PBEsol predicts that Ti2VSn (P4/mmm) (remark: without LO-TO splitting) has a highest phonon wavenumber at q = 0 (without LO–TO splitting) of 285 cm-1.
PBEsol gives SrLaGa2 (P2_1/m) (remark: without LO-TO splitting) a highest phonon wavenumber at q = 0 (without LO–TO splitting) of 187 cm-1.